DFT results

compound & symmetry & case & theory & remark & result \\
\hline
hexagonal TiMoS$_{4}$ & P$\bar{6}$m2 & - & rev-vdW-DF2 & - & density of states within about 0.4 eV of the Fermi level 0.223 states/eV per atom \\
tetragonal Pt$_{3}$Sb & I4/mmm & - & PBE & - & density of states within about 0.4 eV of the Fermi level 0.329 states/eV per atom \\
hexagonal Nb$_{2}$CN & P$\bar{6}$m2 & 3 + 3 superlattice & r2SCAN & - & density of states within about 0.4 eV of the Fermi level 0.458 states/eV per atom \\
Ag2AlGaTe4 & P3m1 & 2 + 2 superlattice & PBEsol & - & density of states within about 0.4 eV of the Fermi level 0.258 states/eV per atom \\
trigonal PtIrCo & P3m1 & - & PBEsol & not the ground state & density of states within about 0.4 eV of the Fermi level 1.288 states/eV per atom; spin polarisation near the Fermi level -9.08 %; largest spin moment on one atom 1.549 μB \\
orthorhombic Ti$_{2}$WMoSi$_{4}$ & Pmm2 & - & LDA & - & density of states within about 0.4 eV of the Fermi level 0.464 states/eV per atom \\
tetragonal CoNiTa$_{4}$ & P4/mmm & 1 + 1 superlattice & revTPSS & - & density of states within about 0.4 eV of the Fermi level 1.050 states/eV per atom; spin polarisation near the Fermi level 11.68 %; largest spin moment on one atom 0.853 μB \\
hexagonal TaAgS$_{2}$ & P6$_{3}$mc & - & vdW-DF-cx & - & density of states within about 0.4 eV of the Fermi level 0.157 states/eV per atom \\
orthorhombic Co$_{3}$Ni & Imm2 & - & PBEsol & - & density of states within about 0.4 eV of the Fermi level 0.990 states/eV per atom; spin polarisation near the Fermi level -61.23 %; largest spin moment on one atom 1.607 μB \\
hexagonal CoIr & P$\bar{6}$m2 & 1 + 1 superlattice & PBEsol & not the ground state & density of states within about 0.4 eV of the Fermi level 1.313 states/eV per atom; spin polarisation near the Fermi level 5.57 %; largest spin moment on one atom 1.497 μB; Drude plasma energy (in the basal plane) 6.309 eV; resistivity times mean free path, ρλ (mean over directions) 5.123 10⁻¹⁶ Ω m²; resistivity times mean free path, ρλ (in the basal plane) 6.199 10⁻¹⁶ Ω m² \\
hexagonal TiZrN$_{2}$ & P$\bar{6}$m2 & - & optB88-vdW & - & density of states within about 0.4 eV of the Fermi level 0.301 states/eV per atom \\
tetragonal MnFeNi & I4mm & - & rVV10 & not the ground state; doubtful: the run may have ended in a false, metastable or unconverged electronic or spin state & density of states within about 0.4 eV of the Fermi level 1.466 states/eV per atom; spin polarisation near the Fermi level 25.10 %; largest spin moment on one atom 2.153 μB \\
orthorhombic TaVNb$_{2}$N$_{4}$ & Pmm2 & 1 + 1 superlattice & AM05 & - & density of states within about 0.4 eV of the Fermi level 0.139 states/eV per atom \\
L12 Ni$_{3}$Pt & - & - & revPBE & - & density of states within about 0.4 eV of the Fermi level 1.509 states/eV per atom; spin polarisation near the Fermi level -56.21 %; largest spin moment on one atom 0.749 μB \\
orthorhombic TiAlW$_{4}$ & Cmme & 2 + 2 superlattice & PBE & - & density of states within about 0.4 eV of the Fermi level 0.722 states/eV per atom \\
HfZrS2Te2 & Pm & - & r2SCAN & - & density of states within about 0.4 eV of the Fermi level 0.130 states/eV per atom \\